Simulation summary

VASP (PBEsol with hybrid band edges) predicts that CdTe, doped with 10^16.5 cm⁻³ P, grown at 700 °C with anion share 0.6 has a base-10 logarithm of the hole concentration per cm³ of 16.51, a log10 of the compensating charge concentration in cm⁻³ of 14.23 and a solute supersaturation Δμ of -0.305 eV. VASP (PBEsol) gives B-doped Si with a doping level of 10^19.2 cm⁻³ and a growth temperature of 1200 °C a base-10 logarithm of the hole concentration per cm³ of 19.20, a thermal ionisation energy of the acceptor of 0.0263 eV, a log10 of the compensating charge concentration in cm⁻³ of 13.06 and a solute supersaturation Δμ of -0.345 eV.